Simulation summary

Within HISS, Ge on Al's site in alpha-Al2O3 [R-3c] (net spin 0 μB at charge +1 and 1 μB at charge 0) (remark: one charge is never the lowest (negative U); such values missed their lab check) is found to have a 0 K emission peak width (FWHM) for capture of a VBM hole by the 0 charge state of 0.90 eV.
Within r2SCAN, V_{Zn} in zinc telluride (net spin 1 μB at charge -1 and 0 μB at charge -2) (remark: depends on the cell's size; such values missed their lab check) is found to have an emission linewidth at 0 K for electron capture by the -1 charge state of 0.09 eV and a 0 K emission peak width (FWHM) for capture of a VBM hole by the -2 charge state of 0.08 eV.
Within DD-r2SCAN, Fe on Ga's site next to interstitial N in wurtzite GaN [P63mc] (net spin 4 μB at charge 0 and 3 μB at charge -1) (remark: such values missed their lab check) is found to have a 0 K emission peak width (FWHM) for capture of a VBM hole by the -1 charge state of 0.37 eV.
Within HISS, the Mg_{C}–H_{i} pair in diamond (carbon) (net spin 1 μB at charge 0 and 0 μB at charge -1) (remark: such values missed their lab check) is found to have an emission linewidth at 0 K for electron capture by the 0 charge state of 0.32 eV and a 0 K emission peak width (FWHM) for capture of a VBM hole by the -1 charge state of 0.31 eV.
C_{i} in 3C-carborundum (net spin 0 μB at charge +2 and 1 μB at charge +1) was studied in HISS (remark: such values missed their lab check), where its 0 K emission peak width (FWHM) for capture of a VBM hole by the +1 charge state equals 0.47 eV.
Within r2SCAN, Sb_{La} in A-type lanthanum sesquioxide (net spin 0 μB at charge 0 and 1 μB at charge -1) (remark: one charge is never the lowest (negative U); the host also self-traps holes; such values missed their lab check) is found to have a 0 K emission peak width (FWHM) for capture of a VBM hole by the -1 charge state of 0.46 eV.
Within HISS, Cu_{Y} in cubic yttrium sesquioxide [No. 206] (on the Y site with 6 O neighbours at a mean 2.28 Å, net spin 2 μB at charge 0 and 1 μB at charge -1, in a metastable form at charge -1) (remark: the host also self-traps holes; such values missed their lab check) is found to have a 0 K emission peak width (FWHM) for capture of a VBM hole by the -1 charge state of 0.46 eV.
Within HISS, C on Si's site next to Ti on Si's site in β-Si3N4 [P63/m] (net spin 0 μB at charge -2 and 1 μB at charge -3, in a metastable form at charge -3) (remark: the spin is unsure; such values missed their lab check) is found to have a 0 K emission peak width (FWHM) for capture of a VBM hole by the -3 charge state of 0.56 eV.
S on Si's site next to Se on Si's site in diamond cubic Si [Fd-3m] (net spin 0 μB at charge +2 and 1 μB at charge +1) was studied in HSE06 (remark: such values missed their lab check), where its emission linewidth at 0 K for electron capture by the +2 charge state equals 0.05 eV and its 0 K emission peak width (FWHM) for capture of a VBM hole by the +1 charge state equals 0.06 eV.
Within DD-r2SCAN, N_{O} in zircon (ZrSiO4) (net spin 1 μB at charge +2 and 0 μB at charge +1, in a metastable form at charge +1) (remark: one charge is never the lowest (negative U); the same atoms are lower as another defect; such values missed their lab check) is found to have an emission linewidth at 0 K for electron capture by the +2 charge state of 0.67 eV and a 0 K emission peak width (FWHM) for capture of a VBM hole by the +1 charge state of 0.65 eV.
Within DD-r2SCAN, the Mg_{Zn}–V_{In} pair in indium gallium zinc oxide [No. 10] (with its cations ordered, on the In site with 6 O neighbours at a mean 2.19 Å, net spin 1 μB at charge -2 and 0 μB at charge -3) (remark: the same atoms are lower as another defect; the pair isn't bound at some charges; such values missed their lab check) is found to have a 0 K emission peak width (FWHM) for capture of a VBM hole by the -3 charge state of 0.50 eV.
N_{O} in hafnium zirconate [No. 7] (on the O site with 2 Hf + 2 Zr neighbours at a mean 2.19 Å, net spin 1 μB at charge +4 and 0 μB at charge +3) was studied in HISS (remark: it has rearranged away from the named sites; one charge is never the lowest (negative U); such values missed their lab check), where its emission linewidth at 0 K for electron capture by the +4 charge state equals 0.61 eV.